When Dy1 Ga1 O3 in Pnma is calculated with DFT (r2SCAN), the effective electron mass in the a direction is 0.40 m0, the me* along c is 0.47 m0 and the me*[010] is 0.50 m0.

We ran r2SCAN+rVV10 on ordered K0.5Li0.5CaCl3 in R3 and found that its effective mass of conduction electrons within the a–b plane is 0.46 m0 and its me* along c is 0.52 m0.

When Li3CmSe3 in R-3 is calculated with DFT (r2SCAN), the effective mass of conduction electrons within the a–b plane is 15 m0.

In the lab, O1 Zn1 (P63mc) shows an electron mass of 0.28 m_e (single crystal, in the basal plane, bare mass, magnetic field parallel to c, cyclotron resonance). In the lab, O1 Zn1 (wurtzite, P63mc) shows an electron mass of 0.28 m_e (along c, 300 K). We ran DFT (r2SCAN) on O1 Zn1 in I4cm and found that its effective mass of conduction electrons within the a–b plane is 0.25 m0 and its me* along c is 0.23 m0.

We ran DFT (r2SCAN) on Li2Sn(OH)6 in P21/c and found that its me*[010] is 0.48 m0, its electron effective mass me* at 2° from a is 0.50 m0 and its electron effective mass in a direction tilted 2 degrees from the perpendicular to the ab plane is 0.54 m0.

We ran r2SCAN+rVV10 on As1 Cs1 Ga1 H1 in P3m1 and found that its effective mass of conduction electrons within the a–b plane is 0.080 m0 and its me* along c is 0.65 m0.

When Au1 Li4 Na1 O4 in C2/m is calculated with DFT (r2SCAN), the electron effective mass me* at 5° to [101] is 0.84 m0, the me*[010] is 0.89 m0 and the electron effective mass me* at 5° to [10−1] is 7.0 m0.

When C28H26Mn2N4O10 in P-1 is calculated with r2SCAN+rVV10, the electron effective mass me* at 6° to [1−10] is 2.0 m0 and the electron effective mass me* at 10° to [110] is 4.5 m0.